r²SCAN predicts that melanothallite (Cu2OCl2) has a Cl rms displacement from equilibrium along a, ⟨u_a²⟩^(1/2), at 298 K of 0.170 Å, an rms displacement u_rms of Cl along [010] at T = 298 K of 0.147 Å and an rms displacement of Cl along c at 298 K of 0.110 Å.

r2SCAN+rVV10 predicts that Sr3InP3 (space group #62) has a Sr rms displacement from equilibrium along a, ⟨u_a²⟩^(1/2), at 298 K of 0.105 Å, an rms displacement u_rms of Sr along [010] at T = 298 K of 0.098 Å, an rms displacement of Sr along c at 298 K of 0.106 Å, an In rms displacement from equilibrium along a, ⟨u_a²⟩^(1/2), at 298 K of 0.097 Å, an rms displacement u_rms of In along [010] at T = 298 K of 0.090 Å and an rms displacement of In along c at 298 K of 0.092 Å.

r²SCAN predicts that ScSi4B18C (space group C2/m) has a Sc rms displacement from equilibrium along a, ⟨u_a²⟩^(1/2), at 298 K of 0.098 Å, an rms displacement u_rms of Sc along [010] at T = 298 K of 0.105 Å, an rms displacement of Sc along c at 298 K of 0.099 Å, a Si rms displacement from equilibrium along a, ⟨u_a²⟩^(1/2), at 298 K of 0.059 Å, an rms displacement u_rms of Si along [010] at T = 298 K of 0.060 Å and an rms displacement of Si along c at 298 K of 0.060 Å.

r²SCAN predicts that BaZnGe (space group P63/mmc) has an rms displacement of Ba along c at 298 K of 0.108 Å, a r.m.s. amplitude of thermal vibration of Ba transverse to the c-axis at T = 298 K of 0.107 Å, an rms displacement of Zn along c at 298 K of 0.107 Å, a r.m.s. amplitude of thermal vibration of Zn transverse to the c-axis at T = 298 K of 0.101 Å, an rms displacement of Ge along c at 298 K of 0.127 Å and a r.m.s. amplitude of thermal vibration of Ge transverse to the c-axis at T = 298 K of 0.091 Å.

r²SCAN gives LiNbO3-type MgSnO3 an rms displacement of Mg along c at 298 K of 0.073 Å, a r.m.s. amplitude of thermal vibration of Mg transverse to the c-axis at T = 298 K of 0.068 Å, an rms displacement of Sn along c at 298 K of 0.054 Å, a r.m.s. amplitude of thermal vibration of Sn transverse to the c-axis at T = 298 K of 0.053 Å, an rms displacement of O along c at 298 K of 0.072 Å and a r.m.s. amplitude of thermal vibration of O transverse to the c-axis at T = 298 K of 0.067 Å.

r²SCAN predicts that Sr2LaF8 (space group #71) has a Sr rms displacement from equilibrium along a, ⟨u_a²⟩^(1/2), at 298 K of 0.089 Å, an rms displacement u_rms of Sr along [010] at T = 298 K of 0.095 Å, an rms displacement of Sr along c at 298 K of 0.089 Å, a La rms displacement from equilibrium along a, ⟨u_a²⟩^(1/2), at 298 K of 0.081 Å, an rms displacement u_rms of La along [010] at T = 298 K of 0.104 Å and an rms displacement of La along c at 298 K of 0.080 Å.

r²SCAN predicts that Li14P2O3N6 (space group #147) has an rms displacement of Li along c at 298 K of 0.098 Å, a r.m.s. amplitude of thermal vibration of Li transverse to the c-axis at T = 298 K of 0.101 Å, an rms displacement of P along c at 298 K of 0.061 Å, a r.m.s. amplitude of thermal vibration of P transverse to the c-axis at T = 298 K of 0.056 Å, an rms displacement of O along c at 298 K of 0.069 Å and a r.m.s. amplitude of thermal vibration of O transverse to the c-axis at T = 298 K of 0.079 Å.

r2SCAN+rVV10 predicts that Lu(OH)2Cl (space group #62) has a H rms displacement from equilibrium along a, ⟨u_a²⟩^(1/2), at 298 K of 0.120 Å, an rms displacement u_rms of H along [010] at T = 298 K of 0.178 Å, an rms displacement of H along c at 298 K of 0.163 Å, a Cl rms displacement from equilibrium along a, ⟨u_a²⟩^(1/2), at 298 K of 0.098 Å, an rms displacement u_rms of Cl along [010] at T = 298 K of 0.097 Å and an rms displacement of Cl along c at 298 K of 0.110 Å.

r2SCAN+U predicts that MnVP2O7 (space group #5) has a Mn rms displacement from equilibrium along a, ⟨u_a²⟩^(1/2), at 298 K of 0.103 Å, an rms displacement u_rms of Mn along [010] at T = 298 K of 0.078 Å, an rms displacement of Mn along c at 298 K of 0.106 Å, a V rms displacement from equilibrium along a, ⟨u_a²⟩^(1/2), at 298 K of 0.079 Å, an rms displacement u_rms of V along [010] at T = 298 K of 0.069 Å and an rms displacement of V along c at 298 K of 0.075 Å.

r2SCAN+U predicts that suzukiite (BaVSi2O7) has a Si rms displacement from equilibrium along a, ⟨u_a²⟩^(1/2), at 298 K of 0.063 Å, an rms displacement u_rms of Si along [010] at T = 298 K of 0.073 Å, an rms displacement of Si along c at 298 K of 0.060 Å, an O rms displacement from equilibrium along a, ⟨u_a²⟩^(1/2), at 298 K of 0.092 Å, an rms displacement u_rms of O along [010] at T = 298 K of 0.095 Å and an rms displacement of O along c at 298 K of 0.094 Å.

r²SCAN predicts that ZnMoO4 (space group P-1) has an O rms displacement from equilibrium along a, ⟨u_a²⟩^(1/2), at 298 K of 0.119 Å, an rms displacement u_rms of O along [010] at T = 298 K of 0.125 Å and an rms displacement of O along c at 298 K of 0.122 Å.

r²SCAN gives SrCuCrS3 (space group P21/m) a Cr rms displacement from equilibrium along a, ⟨u_a²⟩^(1/2), at 298 K of 0.078 Å, an rms displacement u_rms of Cr along [010] at T = 298 K of 0.072 Å, an rms displacement of Cr along c at 298 K of 0.080 Å, a S rms displacement from equilibrium along a, ⟨u_a²⟩^(1/2), at 298 K of 0.090 Å, an rms displacement u_rms of S along [010] at T = 298 K of 0.081 Å and an rms displacement of S along c at 298 K of 0.084 Å.

r2SCAN+rVV10 predicts that Ba3Al2P4 (space group C2/c) has a Ba rms displacement from equilibrium along a, ⟨u_a²⟩^(1/2), at 298 K of 0.112 Å, an rms displacement u_rms of Ba along [010] at T = 298 K of 0.106 Å, an rms displacement of Ba along c at 298 K of 0.132 Å, an Al rms displacement from equilibrium along a, ⟨u_a²⟩^(1/2), at 298 K of 0.096 Å, an rms displacement u_rms of Al along [010] at T = 298 K of 0.086 Å and an rms displacement of Al along c at 298 K of 0.101 Å.

r²SCAN predicts that Ba6ZnRu2O12 (space group #12) has a Ru rms displacement from equilibrium along a, ⟨u_a²⟩^(1/2), at 298 K of 0.060 Å, an rms displacement u_rms of Ru along [010] at T = 298 K of 0.060 Å, an rms displacement of Ru along c at 298 K of 0.062 Å, an O rms displacement from equilibrium along a, ⟨u_a²⟩^(1/2), at 298 K of 0.093 Å, an rms displacement u_rms of O along [010] at T = 298 K of 0.093 Å and an rms displacement of O along c at 298 K of 0.088 Å.

r²SCAN gives NaLa2RuO6 (space group P21/c) a Ru rms displacement from equilibrium along a, ⟨u_a²⟩^(1/2), at 298 K of 0.062 Å, an rms displacement u_rms of Ru along [010] at T = 298 K of 0.062 Å, an rms displacement of Ru along c at 298 K of 0.061 Å, an O rms displacement from equilibrium along a, ⟨u_a²⟩^(1/2), at 298 K of 0.090 Å, an rms displacement u_rms of O along [010] at T = 298 K of 0.089 Å and an rms displacement of O along c at 298 K of 0.091 Å.

r²SCAN predicts that rutile-type PdF2 (space group P42/mnm) has an rms displacement of Pd along c at 298 K of 0.079 Å, a r.m.s. amplitude of thermal vibration of Pd transverse to the c-axis at T = 298 K of 0.086 Å, an rms displacement of F along c at 298 K of 0.102 Å and a r.m.s. amplitude of thermal vibration of F transverse to the c-axis at T = 298 K of 0.131 Å.

r²SCAN gives K2Ca3Si3O10 (space group #15) a Si rms displacement from equilibrium along a, ⟨u_a²⟩^(1/2), at 298 K of 0.066 Å, an rms displacement u_rms of Si along [010] at T = 298 K of 0.068 Å, an rms displacement of Si along c at 298 K of 0.067 Å, an O rms displacement from equilibrium along a, ⟨u_a²⟩^(1/2), at 298 K of 0.100 Å, an rms displacement u_rms of O along [010] at T = 298 K of 0.099 Å and an rms displacement of O along c at 298 K of 0.099 Å.

r²SCAN predicts that LaY7O12 (space group I212121) has a La rms displacement from equilibrium along a, ⟨u_a²⟩^(1/2), at 298 K of 0.066 Å, an rms displacement u_rms of La along [010] at T = 298 K of 0.067 Å, an rms displacement of La along c at 298 K of 0.065 Å, an Y rms displacement from equilibrium along a, ⟨u_a²⟩^(1/2), at 298 K of 0.064 Å, an rms displacement u_rms of Y along [010] at T = 298 K of 0.064 Å and an rms displacement of Y along c at 298 K of 0.064 Å.

r²SCAN gives EuIr4In2Ge4 (space group #121) an rms displacement of Ge along c at 298 K of 0.067 Å and a r.m.s. amplitude of thermal vibration of Ge transverse to the c-axis at T = 298 K of 0.075 Å.

r²SCAN predicts that Ba2SrUO6 (space group #14) has a Ba rms displacement from equilibrium along a, ⟨u_a²⟩^(1/2), at 298 K of 0.095 Å, an rms displacement u_rms of Ba along [010] at T = 298 K of 0.099 Å, an rms displacement of Ba along c at 298 K of 0.097 Å, a Sr rms displacement from equilibrium along a, ⟨u_a²⟩^(1/2), at 298 K of 0.080 Å, an rms displacement u_rms of Sr along [010] at T = 298 K of 0.079 Å and an rms displacement of Sr along c at 298 K of 0.083 Å.

r²SCAN predicts that K2AuPO4 (space group #11) has a K rms displacement from equilibrium along a, ⟨u_a²⟩^(1/2), at 298 K of 0.154 Å, an rms displacement u_rms of K along [010] at T = 298 K of 0.147 Å, an rms displacement of K along c at 298 K of 0.123 Å, an Au rms displacement from equilibrium along a, ⟨u_a²⟩^(1/2), at 298 K of 0.134 Å, an rms displacement u_rms of Au along [010] at T = 298 K of 0.099 Å and an rms displacement of Au along c at 298 K of 0.129 Å.

r²SCAN gives Ba3Hf2O7 (space group I4/mmm) an rms displacement of Ba along c at 298 K of 0.074 Å, a r.m.s. amplitude of thermal vibration of Ba transverse to the c-axis at T = 298 K of 0.085 Å, an rms displacement of Hf along c at 298 K of 0.060 Å, a r.m.s. amplitude of thermal vibration of Hf transverse to the c-axis at T = 298 K of 0.053 Å, an rms displacement of O along c at 298 K of 0.092 Å and a r.m.s. amplitude of thermal vibration of O transverse to the c-axis at T = 298 K of 0.098 Å.

r²SCAN gives CdBeS2 (space group #33) a Cd rms displacement from equilibrium along a, ⟨u_a²⟩^(1/2), at 298 K of 0.111 Å, an rms displacement u_rms of Cd along [010] at T = 298 K of 0.106 Å, an rms displacement of Cd along c at 298 K of 0.108 Å, a Be rms displacement from equilibrium along a, ⟨u_a²⟩^(1/2), at 298 K of 0.098 Å, an rms displacement u_rms of Be along [010] at T = 298 K of 0.097 Å and an rms displacement of Be along c at 298 K of 0.097 Å.

r2SCAN+rVV10 predicts that LaO(NO3) (space group #54) has an O rms displacement from equilibrium along a, ⟨u_a²⟩^(1/2), at 298 K of 0.136 Å, an rms displacement u_rms of O along [010] at T = 298 K of 0.127 Å and an rms displacement of O along c at 298 K of 0.141 Å.

r²SCAN predicts that BaTi2O5 (space group #62) has a Ba rms displacement from equilibrium along a, ⟨u_a²⟩^(1/2), at 298 K of 0.099 Å, an rms displacement u_rms of Ba along [010] at T = 298 K of 0.072 Å, an rms displacement of Ba along c at 298 K of 0.092 Å, a Ti rms displacement from equilibrium along a, ⟨u_a²⟩^(1/2), at 298 K of 0.072 Å, an rms displacement u_rms of Ti along [010] at T = 298 K of 0.065 Å and an rms displacement of Ti along c at 298 K of 0.063 Å.

r2SCAN+rVV10 predicts that RbMgScCl6 (space group #163) has an rms displacement of Cl along c at 298 K of 0.222 Å and a r.m.s. amplitude of thermal vibration of Cl transverse to the c-axis at T = 298 K of 0.181 Å.

r²SCAN predicts that Zr2Ni2InBi (space group #122) has an rms displacement of Bi along c at 298 K of 0.068 Å and a r.m.s. amplitude of thermal vibration of Bi transverse to the c-axis at T = 298 K of 0.066 Å.

r2SCAN+rVV10 predicts that K2Mg3Cl8 (space group #12) has a K rms displacement from equilibrium along a, ⟨u_a²⟩^(1/2), at 298 K of 0.138 Å, an rms displacement u_rms of K along [010] at T = 298 K of 0.170 Å, an rms displacement of K along c at 298 K of 0.162 Å, a Mg rms displacement from equilibrium along a, ⟨u_a²⟩^(1/2), at 298 K of 0.141 Å, an rms displacement u_rms of Mg along [010] at T = 298 K of 0.127 Å and an rms displacement of Mg along c at 298 K of 0.124 Å.

r2SCAN+U predicts that Sr3TiV2O9 (space group #5) has a V rms displacement from equilibrium along a, ⟨u_a²⟩^(1/2), at 298 K of 0.058 Å, an rms displacement u_rms of V along [010] at T = 298 K of 0.057 Å, an rms displacement of V along c at 298 K of 0.057 Å, an O rms displacement from equilibrium along a, ⟨u_a²⟩^(1/2), at 298 K of 0.085 Å, an rms displacement u_rms of O along [010] at T = 298 K of 0.087 Å and an rms displacement of O along c at 298 K of 0.085 Å.

r²SCAN predicts that Cu2Al2Se3S (space group #5) has a Cu rms displacement from equilibrium along a, ⟨u_a²⟩^(1/2), at 298 K of 0.129 Å, an rms displacement u_rms of Cu along [010] at T = 298 K of 0.127 Å, an rms displacement of Cu along c at 298 K of 0.130 Å, an Al rms displacement from equilibrium along a, ⟨u_a²⟩^(1/2), at 298 K of 0.094 Å, an rms displacement u_rms of Al along [010] at T = 298 K of 0.098 Å and an rms displacement of Al along c at 298 K of 0.096 Å.

r2SCAN+U predicts that AgCr(PO4)2 (space group #2) has an Ag rms displacement from equilibrium along a, ⟨u_a²⟩^(1/2), at 298 K of 0.130 Å, an rms displacement u_rms of Ag along [010] at T = 298 K of 0.094 Å, an rms displacement of Ag along c at 298 K of 0.086 Å, a Cr rms displacement from equilibrium along a, ⟨u_a²⟩^(1/2), at 298 K of 0.066 Å, an rms displacement u_rms of Cr along [010] at T = 298 K of 0.063 Å and an rms displacement of Cr along c at 298 K of 0.076 Å.

r2SCAN+rVV10 gives Ba2CaAl2As4 (space group #12) an Al rms displacement from equilibrium along a, ⟨u_a²⟩^(1/2), at 298 K of 0.095 Å, an rms displacement u_rms of Al along [010] at T = 298 K of 0.092 Å, an rms displacement of Al along c at 298 K of 0.101 Å, an As rms displacement from equilibrium along a, ⟨u_a²⟩^(1/2), at 298 K of 0.095 Å, an rms displacement u_rms of As along [010] at T = 298 K of 0.091 Å and an rms displacement of As along c at 298 K of 0.094 Å.